Crystal & Space group & Case & observed & Theory & Remark & Calculated energy band gap [eV] \\
\hline
Ni(10$\bar{1}$1) slab & R$\bar{3}$m & 10.5 Å film & bulk Ni (phase not stated): band gap 0 eV (a metal, no gap) & HSE06 hybrid DFT & - & 0.0 \\
Co$_2$Mo(10$\bar{1}$0) slab & P6$_3$/mmc & 12.0 Å film & - & HSE06 hybrid DFT & - & 0.0 \\
Ti3NiS6 & R-3 & (11-20) surface, 5.8 Å film & bulk Ni0.3333TiS2 (alloy): band gap 0 eV (a metal, no gap) & DFT (PBEsol) & - & 0.0 \\
GaMoO$_3$(001) slab & C2/c & 7.8 Å film & - & HSE06 hybrid DFT & not the ground state; doubtful & 1.4 \\
CsYSnCl$_{6}$ & P312 & (11$\bar{2}$0) face, 14.3 Å thick layer & - & HSE12s & - & 4.6 \\
Ba$_6$Se$_5$ & C2/m & - & - & r2SCAN meta-GGA & - & 0.0 \\
BRu(010) slab & Immm & 7.4 Å film & - & r2SCAN+SOC & - & 0.0 \\
Al$_5$Ni$_3$Pt$_2$(110) slab & P4/mmm & 8.3 Å film & - & r2SCAN meta-GGA & - & 0.0 \\
F1 K1 Se2 Zr1 & P2$_{1}$/m & - & - & HISS & - & 2.3 \\
Ag$_2$S$_2$SiTe$_2$Zn & Fmm2 & - & - & r2SCAN meta-GGA & - & 0.2 \\
YPdAuZn5 & C2/m & - & - & N12 & - & 0.0 \\
K$_2$Se$_5$ & C2/m & - & - & HSE06 hybrid DFT & - & 1.6 \\
Ba2In3GaO8 & R-3m & - & - & HSE06 hybrid DFT & - & 2.9 \\
AuNbPt(001) slab & Cmcm & 4.6 Å film & - & PBEsol+DMFT & - & 0.0 \\
AuV$_8$(100) slab & I4/mmm & 4.4 Å film & - & HISS & - & 0.0 \\
GeO$_2$(100) slab & Pnma & 4.8 Å film & bulk GeO2 (amorphous): optical gap 5.6 eV (absorption edge, fused glass) & DFT-LDA & - & 2.6 \\
CdHg$_4$Se$_2$Te$_4$Zn & C2 & - & - & GLLB-SC & - & 2.1 \\
Ca3CrN3 & Cmcm & (001) surface, 12.5 Å film & - & HSE06 hybrid DFT & - & 1.1 \\
SSbSc$_4$SeTe & P2/m & - & - & BLYP & - & 0.0 \\
BaIn$_2$Te$_4$(101) slab & P4/nbm & 8.1 Å film & - & HSE06 hybrid DFT & - & 1.9 \\
CrMo & - & slab cut parallel to the (110) plane, about 10 Å thick, with Ti for the outermost Cr & - & HSE06 hybrid DFT & - & 0.0 \\
ordered Mg$_{0.5}$Hg$_{0.5}$S(010) slab & Pmc2$_1$ & 21.0 Å film & - & HSE06 hybrid DFT & - & 2.3 \\
Na2LiRhH6 & Fm-3m & - & - & HSEsol & - & 4.1 \\
MoTi$_3$V$_2$ & Cmmm & - & - & HISS & not the ground state; doubtful & 0.0 \\
GeRuTa(11$\bar{2}$0) slab & P$\bar{6}$m2 & 8.5 Å film & - & HSE06 hybrid DFT & - & 0.0 \\
Ti2CSb & R-3m & (11-20) surface, 6.4 Å film & - & HSE06 hybrid DFT & - & 0.0 \\
Cu$_3$Pt & I4/mmm & - & Cu3Pt (disordered fcc (A1), Fm-3m): band gap 0 eV (metallic, no gap) & r2SCAN meta-GGA & - & 0.0 \\
KLaNaNbO$_5$(100) slab & P4/nmm & 11.5 Å film & - & HSE06 hybrid DFT & - & 4.1 \\
orthorhombic GaLuO$_3$ & - & - & - & DFT-LDA & - & 3.8 \\
C$_2$N$_2$NbZr$_3$(11$\bar{2}$0) slab & P$\bar{6}$m2 & 4.8 Å film & - & HISS & - & 0.0 \\
Al$_2$Au$_8$Mg & C2/m & - & - & HSE06 hybrid DFT & - & 0.0 \\
CoFe$_3$Mn(010) slab & Cm & 3.9 Å film & - & HSE06 hybrid DFT & - & 0.0 \\